Q: What does hybrid DFT (HSE06) give for intermetallic Ni₄ZnAl₃ (P4/mmm, #123)?
A: The calculated band gap is 0.00 eV.

Q: What does HSE03 give for a 2D slab of zirconium chloride ZrCl (P-3m1, #164) (1L nanosheet)?
A: The calculated band gap is 0.00 eV.